{"formula": "Ta-Nb-Rh-Au compound TaNbRhAu", "sg": "P4mm", "xc": "r2SCAN meta-GGA", "permittivity at 633 nm (ε1)": 8.5, "permittivity at 633 nm (ε2)": 25}
{"formula": "Sc-Ti-Ru compound ScTi2Ru3", "sg": "P4/mmm", "xc": "r2SCAN meta-GGA", "permittivity at 633 nm (ε1)": 15, "permittivity at 633 nm (ε2)": 37}
{"formula": "Y2Ir3Ge (yttrium iridium germanide)", "sg": "P63/mmc", "xc": "r2SCAN meta-GGA", "permittivity at 633 nm (ε1)": 3.5, "permittivity at 633 nm (ε2)": 17}
{"formula": "Ag-In-Ga compound Ag8In4Ga", "sg": "Pmm2", "xc": "r2SCAN meta-GGA", "permittivity at 633 nm (ε1)": -22, "permittivity at 633 nm (ε2)": 13}
{"formula": "BiMo2S2", "sg": "P21/m", "xc": "r2SCAN meta-GGA", "permittivity at 633 nm (ε1)": 16, "permittivity at 633 nm (ε2)": 11}
{"formula": "Y-Ag-Zn compound YAg8Zn4", "sg": "I4/mmm", "xc": "r2SCAN meta-GGA", "permittivity at 633 nm (ε1)": -18, "permittivity at 633 nm (ε2)": 11}
{"formula": "Zr-Fe-Rh compound Zr2FeRh", "sg": "P4/mmm", "xc": "r2SCAN meta-GGA", "permittivity at 633 nm (ε1)": -5.4, "permittivity at 633 nm (ε2)": 24}
{"formula": "Yb2CdGe2 (ytterbium cadmium germanide)", "sg": "P4/mbm", "xc": "r2SCAN meta-GGA", "permittivity at 633 nm (ε1)": 0.77, "permittivity at 633 nm (ε2)": 13}